Simulation summary

With r2SCAN+rVV10, we obtain for the band of the Si-O stretch of OH bonded to Si (mixed with the motion of the slab's own bonds; bend of OH bonded to Si; the higher in wavenumber of 2 such; 2 modes per cell) at the reacting site after the step O-H* + SiMe3(OEt) → O-SiMe2(OEt)* + CH4 on α-cristobalite SiO2(101) slab bearing 4.9 single silanols (≡Si-OH) per square nanometer of surface (A_cell = 1.6 nm²) (remark: the product may have lower forms) a mean length of the stretching bonds of 1.618 Å, a Cartesian force constant between the bond's two atoms (along the bond) of 28.2 eV/Å² and a share of the named motion in the band of 62 %.